{"compound": "MgZn2-type CaCd2", "method": "r²SCAN", "ratio of the second-greatest to the greatest of the three principal plasma energies": 1, "share of sunlight that a flat surface absorbs [%]": 28, "transmittance of daylight through a film 10 nm thick [%]": 30, "plasmonic quality −ε1/ε2 at 800 nm": 0.92, "reflectance at 800 nm [%]": 75, "contrast of the reflectance between polarisations at 800 nm [points]": 6}
{"compound": "InGa2N3", "space_group": "Cc", "method": "r²SCAN+rVV10", "shear modulus [GPa]": 87, "Young's modulus [GPa]": 225}
{"compound": "Zn2SiAs3", "space_group": "Imm2", "method": "r²SCAN", "net magnetic moment [μB/atom]": 0.00}
{"compound": "Bi2Ge3Se6", "space_group": "Cm", "method": "r²SCAN+D4", "volume [Å³/atom]": 25.9}
{"compound": "In3 K1 Mg3 Na2 Pb3 Se12", "space_group": "Imma", "method": "r²SCAN", "volume [Å³/atom]": 24.8}
{"compound": "Zr3Ta2Si3O", "space_group": "P63/mcm", "method": "r²SCAN", "net magnetic moment [μB/atom]": 0.00}
{"compound": "C1 Rh1 Y1", "space_group": "P4_2/mmc", "system": "(102) surface", "method": "r²SCAN", "work function [eV]": 3.53}
{"compound": "YMgZn2", "space_group": "Fm-3m", "system": "(111) surface", "method": "r²SCAN", "surface energy [J/m2]": 1.31}
{"compound": "Be1 S2 Zn1", "space_group": "R3m", "system": "(11-20) surface", "method": "r²SCAN+rVV10", "surface energy [J/m2]": 0.65}
{"compound": "Hf1 Mg1 S3", "space_group": "R3c", "system": "(11-20) surface", "method": "r²SCAN", "surface energy [J/m2]": 0.76}
{"compound": "Ag1 Al1 Ge2 P4", "space_group": "I-42m", "method": "HSE06+D3", "calculated least direct gap [eV]": 0.94, "calculated band gap with spin-orbit coupling [eV]": 0.83, "density [g/cm³]": 4.21, "energy above competing phases [meV/atom]": 75}
{"compound": "platinum(II) sulfide", "space_group": "P4_2/m", "system": "temperature: 300", "method": "HSE", "lattice thermal conductivity in its best direction at 300 K by the Boltzmann equation in HSE06 [W/(m K)]": 43.62, "mean lattice thermal conductivity with one isotope of each element at 300 K by the Boltzmann equation in HSE06 [W/(m K)]": 46.24, "share of the heat-carrying phonons' scattering that is by four-phonon collisions at 300 K by the Boltzmann equation in HSE06 [%]": 17.2, "free path beyond which half of the heat is carried at 300 K by the Boltzmann equation in HSE06 [nm]": 187.2, "lattice thermal conductivity along a at 300 K by the Boltzmann equation in HSE06 [W/(m K)]": 43.62, "lattice thermal conductivity along b at 300 K by the Boltzmann equation in HSE06 [W/(m K)]": 43.62}
{"compound": "Cu2Se", "space_group": "Pca21", "system": "wavelength: 980, thickness: 1500, diameter: 20, bias: 2, gap: HSE06, bands: hse06", "method": "AMSET (on HSE06's bands)", "mobility of electrons in the photodiode [cm²/(V s)]": 83.7, "mobility of holes in the photodiode [cm²/(V s)]": 145.0}
{"compound": "chalcopyrite GaAlAs2", "space_group": "I-42d", "system": "temperature: 300", "method": "Boltzmann equation in r²SCAN", "mean lattice thermal conductivity in r2SCAN at 300 K [W/(m K)]": 39.6, "lattice thermal conductivity in its worst direction at 300 K by the Boltzmann equation in r2SCAN [W/(m K)]": 39.08, "ratio of the best direction's lattice thermal conductivity to the worst's at 300 K by the Boltzmann equation in r2SCAN": 1.02, "mean width of the phonons, as a share of their frequency, at 300 K by the Boltzmann equation in r2SCAN [%]": 0.35, "share of the lattice thermal conductivity that is tunnelling between modes at 300 K by the Boltzmann equation in r2SCAN [%]": 0.54, "measured": "Al0.5Ga0.5As (alloy, F-43m): thermal conductivity = 11 W/(m K) (alloy)"}
{"compound": "Cr1 Mg1 Na2 O4", "space_group": "Pc", "method": "r²SCAN+U", "bulk modulus [GPa]": 72}
{"compound": "Cs2Hg2ZnSnSb4", "space_group": "C222", "system": "start: r²SCAN", "method": "G0W0@r²SCAN", "least direct gap by G0W0 from r2SCAN [eV]": 0.83, "excess of the least direct gap over the band gap by G0W0 from r2SCAN [eV]": 0.00}
{"compound": "Cd1 Ga2 In7 N9 O1", "space_group": "P1", "method": "r²SCAN with the gap of HSE06, with independent particles", "film's extinction coefficient k at 193 nm": 1.16}
{"compound": "RbCuO", "space_group": "I41/acd", "system": "temperature: 300", "method": "Boltzmann equation in PET-MAD, on a structure that the potential relaxed and DFT didn't", "share of the lattice thermal conductivity that is tunnelling between modes at 300 K by the Boltzmann equation in a learned potential [%]": 43.26, "share of the heat-carrying phonons' scattering that is by four-phonon collisions at 300 K by the Boltzmann equation in a learned potential [%]": 24.2, "free path beyond which half of the heat is carried at 300 K by the Boltzmann equation in a learned potential [nm]": 10.4, "lattice thermal conductivity along a at 300 K by the Boltzmann equation in a learned potential [W/(m K)]": 0.49, "lattice thermal conductivity along b at 300 K by the Boltzmann equation in a learned potential [W/(m K)]": 0.49, "lattice thermal conductivity along c at 300 K by the Boltzmann equation in a learned potential [W/(m K)]": 0.83}
{"compound": "As2 Ba1 Cu1 O7", "space_group": "P2_1/c", "method": "Boltzmann equation in r²SCAN+U", "share of the lattice thermal conductivity that is tunnelling between modes at 300 K by the Boltzmann equation in r2SCAN+U [%]": 20.00, "mean width of the phonons, as a share of their frequency, at 300 K by the Boltzmann equation in r2SCAN+U [%]": 2.40}
{"compound": "Os1 S1 Si1", "space_group": "Pmn2_1", "method": "r²SCAN+rVV10", "density [g/cm³]": 9.12, "energy above competing phases [meV/atom]": 82, "cohesive energy [eV/atom]": 5.92}
{"compound": "Bi1 O6 Sb1 Sn1", "space_group": "P312", "method": "r²SCAN", "volume [Å³/atom]": 13.7}
{"compound": "Ga2O2NCl5", "space_group": "P-1", "method": "HSE", "calculated band gap [eV]": 2.92}
{"compound": "Bi1 S1 Sc2", "space_group": "R-3m", "method": "r²SCAN", "density [g/cm³]": 6.26, "energy above competing phases [meV/atom]": 94, "cohesive energy [eV/atom]": 4.72, "states at Fermi level [per eV per atom]": 0.52}
{"compound": "N4 Si2 Ta1", "space_group": "P6_3/mmc", "method": "r²SCAN", "net magnetic moment [μB/atom]": 0.00}
{"compound": "nickel sulfate", "space_group": "Cmcm", "system": "(111) surface", "method": "r²SCAN", "surface energy [J/m2]": 0.70}
{"compound": "Hf3 O12 Sc4", "space_group": "P-1", "method": "r²SCAN", "density [g/cm³]": 6.83, "energy above competing phases [meV/atom]": 15, "cohesive energy [eV/atom]": 7.46}
{"compound": "rhombohedral arsenic telluride", "system": "ISPIN = 1", "method": "rev-vdW-DF2", "formation energy [eV/atom]": -0.01, "measured": "As2Te3 (monoclinic, C2/m): formation enthalpy = -37.7 kJ/mol, or -0.0781 eV/atom (298.15 K)"}
{"compound": "Hf1 N3 Ta1", "space_group": "R-3", "system": "wavelength: 355, thickness: 2000, diameter: 80, bias: 5, gap: HSE06, bands: semilocal, permittivity: 11.3", "method": "a photodiode's simulation (drift-diffusion from r²SCAN and HSE06, with an input set by hand)", "remark": "with an input set by hand", "photodiode bandwidth [GHz]": 5.96, "quantum efficiency at 355 nm [%]": 100, "bandwidth-efficiency product [GHz]": 5.96, "saturation current density [A/cm²]": 411.4}
{"compound": "Ba1 Cd2 Se5 Zn2", "space_group": "P-4m2", "method": "r²SCAN+rVV10", "shear modulus [GPa]": 22, "Young's modulus [GPa]": 58}
{"compound": "Ca1 Fe1 O6 Ti2", "space_group": "P4_2/nmc", "system": "element: Fe", "method": "harmonic phonons (r²SCAN+U, with PBEsol+U's Born charges)", "lowest optical phonon at Γ (negative if imaginary) by r2SCAN+U [cm⁻¹]": -54, "highest phonon at Γ without the LO shift by r2SCAN+U [cm⁻¹]": 777, "lowest phonon among the waves that double the cell (negative if imaginary) by r2SCAN+U [cm⁻¹]": -34, "most imaginary phonon (negative, or 0 if there is none) by r2SCAN+U [cm⁻¹]": -54, "top of the phonon spectrum by r2SCAN+U [cm⁻¹]": 777}
{"compound": "C1 Mg8 N4 Nb1 O7 Ti3", "space_group": "P3m1", "method": "r²SCAN", "volume [Å³/atom]": 9.6}
{"compound": "C1 O2 Th2", "space_group": "P-3m1", "system": "carriers: both", "method": "PBEsol, with HSE06's band energies", "acoustic phonons' share of the electrons' resistance, to the nearest 5% [%]": 5, "electrons' density-of-states mass on HSE06's bands [mₑ]": 1.40, "hole mobility from full matrix elements, along the best axis [cm²/(V s)]": 8, "hole mobility in the basal plane, where the crystal is tetragonal, trigonal or hexagonal [cm²/(V s)]": 6, "hole mobility along c, where the crystal is tetragonal, trigonal or hexagonal [cm²/(V s)]": 8, "weighted hole mobility, the mobility times the density-of-states mass to the power 3/2 [cm²/(V s)]": 87}